crystal, case, method, remark, result
hydroxyl-covered (-111) face of monoclinic-phase HfO2 with 2.3 singly coordinated and 2.3 bridging OH species per nm², "reaction O-H* + MoO2Cl2 → O-MoO2Cl* + HCl at a full inhibitor layer of (dimethylamino)trimethylsilane (bound by SiMe3(NMe2) + H* → SiC3H9* + C2H7N; 3.1 per nm²), less one molecule per cell,, lateral cell area: 1.31 nm²", rev-vdW-DF2//r2SCAN+rVV10, not checked against measurements; a lower path may exist; the reference layer relaxed to a lower form; the top may be a constrained point on the way into the layer, "transition-state energy (relative to the separated reactants) -0.07 eV; shift of the transition-state energy by the inhibitor (inhibited less uninhibited surface, each at its best site) 1.47 eV"
clean Cu(111) surface, "reaction [C7H8N]* + Ru(EtCp)2 → EtCp* + [C7H8N]Ru(EtCp) (Ru(EtCp)2 = bis(ethylcyclopentadienyl)ruthenium) at a full inhibitor layer of p-toluidine (bound by toluidine → C7H8N* + ½ H2; 4.0 per nm²), lateral cell area: 1.48 nm²", r2SCAN+rVV10, "not checked against measurements; a higher saddle may lie on the way; a surface atom is drawn up, over an unknown barrier; an inhibitor lifts off the surface, over an unknown barrier; from a constrained structure, not a true saddle; the products lie above the transition state", transition-state energy (relative to the separated reactants) 3.75 eV
bare TiN(100) slab, "reaction InMe3 → InMe2* + Me* (InMe3 = trimethylindium) at a full inhibitor layer of aniline (bound by aniline → C6H6N* + ½ H2; 4.5 per nm²), less one molecule per cell,, lateral cell area: 1.78 nm²", rev-vdW-DF2//r2SCAN+rVV10, not checked against measurements; its electronic state is in doubt, "transition-state energy (relative to the separated reactants) 0.23 eV; activation barrier (from the adsorbed state) 1.04 eV; shift of the transition-state energy by the inhibitor (inhibited less uninhibited surface, each at its best site) 0.72 eV"
clean W(110) surface, "reaction Mo(PhEt)2 → C16H19Mo* + H* (by C-H scission; Mo(PhEt)2 = bis(ethylbenzene)molybdenum) at a full inhibitor layer of pyridine (bound by pyridine → C5H4N* + ½ H2; 4.7 per nm²), less one molecule per cell,, lateral cell area: 1.48 nm²", rev-vdW-DF2//r2SCAN+rVV10, "not checked against measurements; a higher saddle may lie on the way; a spectator ligand has slipped on or left its metal; a structure isn't fully relaxed; other bonds change too; the inhibitors move aside, over an unknown barrier", "transition-state energy (relative to the separated reactants) 0.20 eV; shift of the transition-state energy by the inhibitor (inhibited less uninhibited surface, each at its best site) 3.45 eV"